Computed values

HSE06 hybrid DFT run on an N dangling bond (backed by three Ga) near the interface of Al2O3 on Al0.25Ga0.75N(0001), 1.0 Å into the Al0.25Ga0.75N from interface 2, the N face, (000-1), of Al0.25Ga0.75N against Al2O3, total charge 0, reaction: N-H + H′2 → N-H′ + HH′ (remark: one path at one site in one model; more than one step, with one saddle converged; not checked against measurements) finished: saddle-point energy measured from the neutral passivated site and a gas-phase H2 molecule at infinite separation = 2.90 eV
PBEsol with spin–orbit coupling + Boltzmann transport run on P-3m1 Pt2Al3(01-12) under a thin melt-quenched TiN layer, surface cell of 151 Å², layer of 44 atoms/nm², ensemble average over 2 samples (remark: the same calculation in r2SCAN missed its lab check on pure metals; a learned potential made the layer; so thin a layer can crystallize, which makes the result depend on the cell) finished: fraction of drift momentum lost in surface scattering, 1 - p (0 if specular) = 0.848, direction-averaged (ρ − ρ_bulk)·d per surface of a thick film = 25.31 μΩ cm nm, surface-scattering contribution to the resistivity–thickness product per surface, thick-film limit, current along [2-1-10] = 19.52 μΩ cm nm, surface-scattering contribution to the resistivity–thickness product per surface, thick-film limit, current along [01-1-1] = 31.12 μΩ cm nm